Task: estimate the r²SCAN result for a Fe2Co3Ga(10-14) slab [#164].
Answer: surface formation energy 2.41 J m⁻²

Q: What does HSE06 give for Ba3HgSnSe2S2F4 [#20]?
A: The calculated min. direct gap is 2.50 eV and the calculated band gap including spin-orbit coupling is 2.40 eV.

Task: estimate the r²SCAN result for GeOsSe [#31].
Answer: formation enthalpy -0.17 eV per atom

Task: estimate the r²SCAN result for TiRu4AlGe2 [#139].
Answer: mass per unit volume 9.57 g cm⁻³, formation energy ΔEcp relative to the most competing phases 28 meV per atom, cohesive energy Ec 5.77 eV per atom and density of states at the Fermi level 0.34 per eV per atom

Q: What does r²SCAN give for NbGa7Sb8 [#216]?
A: The highest magnetic moment on any atom is 1.24 μB, the μ0M is 0.00 T and the energy advantage of parallel spin alignment over the best alternative arrangement is -21 meV per magnetic atom.

Q: What does r2SCAN+rVV10, against HSE06's band edges give for H(i) in CuHgBeGaTe4 [#82]?
A: The donor level below the CBM is 0.95 eV, the acceptor level above the VBM is 0.72 eV, the deepest defect energy level (above the VBM or below the CBM, whichever is closer) is 0.72 eV and the formation energy of H_i⁺ at the VBM is 1.30 eV.

Task: estimate the r²SCAN result for the (10-11) surface of NaY2F7 [R-3m].
Answer: surface formation energy 0.51 J m⁻²

Q: What does r2SCANh give for Rb2CoTe3O12 [#166]?
A: The total magnetic moment per atom is 0.06 μ_B/atom.

Q: What does PBEsol give for ScGe [P63/mmc]?
A: The average volume per atom is 20.4 Å3/atom.

Task: estimate the r²SCAN result for Ti2RuSn [#216].
Answer: shear elastic modulus 66 GPa and elastic modulus 175 GPa

Task: estimate the HSE06 result for LiSrAs [#194].
Answer: calculated E_gap 1.90 eV

Task: estimate the DD-RSH-CAM with spin-orbit coupling result for SrAl2ThO6 [P4/nbm].
Answer: calculated E_gap 7.29 eV

Task: estimate the HSE06 result for GaNb3O9 [#26].
Answer: calculated E_gap 4.09 eV

Q: What does GW (G₀W₀@r2SCAN) give for MgCdZn2Se4 [#82] (start: r²SCAN)?
A: The calculated E_gap is 2.84 eV.

Task: estimate the r²SCAN result for Ti7WN8 [#225].
Answer: shear elastic modulus 193 GPa and elastic modulus 478 GPa

Task: estimate the r2SCAN+rVV10 result for ZnTe2 [#113].
Answer: mass per unit volume 5.65 g cm⁻³, formation energy ΔEcp relative to the most competing phases 68 meV per atom and cohesive energy Ec 2.50 eV per atom

Q: What does r²SCAN give for PdZr8P4Se8 [#160]?
A: The shear elastic modulus is 30 GPa and the elastic modulus is 77 GPa.

Q: What does HSE06, as a correction to r2SCAN+rVV10 give for an AgZnInTe3(010) slab [#8]?
A: The HSE06 ionization potential is 5.21 eV and the HSE06 electron affinity of the most stable surface is 4.19 eV.

Task: estimate the the study of a defect (r2SCAN, against HSE06's band edges) result for H(i) in LaCu3S3 [#167].
Answer: E_form (mid-gap Fermi level, growth conditions favoring the defect) 1.23 eV

Task: estimate the PBEsol result for WAl6 [#63].
Answer: total magnetic moment per atom 0.00 μ_B/atom

Task: estimate the HSE06 result for Ac3FeAl2O9 [#164].
Answer: calculated min. direct gap 3.69 eV, mass per unit volume 8.80 g cm⁻³ and formation energy ΔEcp relative to the most competing phases 12 meV per atom

Task: estimate the the study of a defect (r2SCAN, against HSE06's band edges, with one trapped carrier's self-interaction removed) result for Ca on Y's site in Li2Y14IrO14I7Br12 [P-1].
Answer: E_form (mid-gap Fermi level, growth conditions favoring the defect) -0.40 eV

Task: estimate the an optimally tuned hybrid (PBE-based) result for spinel magnesium thioindate.
Answer: short-range HFX fraction αSR (tuned) 26.4 % and mean-square spread of the Wannier orbital chosen for optimal tuning 2.46 Å²

Task: estimate the PBEsol result for a neutral In vacancy in Hf3Pt3In2Sb [Imm2].
Answer: vacancy-induced change in total magnetic moment 0.00 μB

Q: What does r²SCAN give for CsPd2Sb2 [#12]?
A: The shear elastic modulus is 14 GPa and the elastic modulus is 35 GPa.

Task: estimate the r²SCAN result for Mg2Cu [#140].
Answer: mass per unit volume 3.51 g cm⁻³, formation energy ΔEcp relative to the most competing phases 8 meV per atom, cohesive energy Ec 2.53 eV per atom and density of states at the Fermi level 0.33 per eV per atom

Task: estimate the r²SCAN result for Sc8Al5N4 [P63/m].
Answer: formation enthalpy -1.19 eV per atom

Q: What does HSE06 give for LiAgZn4Al2O8 [P21/c]?
A: The calculated E_gap is 2.80 eV.

Task: estimate the r²SCAN result for BiNiF6 [#2].
Answer: mass per unit volume 5.49 g cm⁻³, formation energy ΔEcp relative to the most competing phases 56 meV per atom, cohesive energy Ec 3.75 eV per atom and density of states at the Fermi level 0.19 per eV per atom

Task: estimate the r²SCAN result for interstitial H in Li2Nd2Si3 [Cmcm] (remark: 4f moments left out).
Answer: H binding energy (one added atom) -0.12 eV, relaxation volume of one H interstitial 3.0 Å3 and net spin moment change of the simulation cell after inserting one hydrogen atom 0.00 μB

Q: What does HSE06 give for BaCaSc2O5 [#123]?
A: The calculated min. direct gap is 3.83 eV, the mass per unit volume is 4.56 g cm⁻³ and the formation energy ΔEcp relative to the most competing phases is 62 meV per atom.

Task: estimate the HSE06 result for Be2GaPN4 [#31].
Answer: smallest vertical energy difference, up to 5 eV, between the electron band and the next band near the conduction band edge in HSE06 0.64 eV